Simulation summary

Calculations on the (001) surface of NbAl12 (Im-3) (7.6 Å film) with PBEsol yield an average DOS within approximately ±0.2 eV of the Fermi level of 0.395 states/eV per atom.
With LDA, we obtain for FeCoNi (Imm2) (remark: doubtful) an average DOS within approximately ±0.2 eV of the Fermi level of 1.391 states/eV per atom and a spin polarization near E_F of -33.11 %.